| Formula | Case | Functional | Remark | a_iso(¹⁴N) [MHz] | Nitrogen-14 anisotropic hyperfine parameter (A∥ − a)/2 [MHz] |
|---|---|---|---|---|---|
| wurtzite aluminum nitride | Cr on the Al site (CrAl), charge +1, spin 1, about C3v symmetry, nucleus: N with 1 Cr at 1.86 Å and 3 Al at 1.93 to 1.94 Å, 1.86 Å from the atom with the most spin, mean of 3 alike | r2SCAN on HSE06 geometries | in a test radical the isotropic part was over 25% off the all-electron value | -2.67 | -1.05 |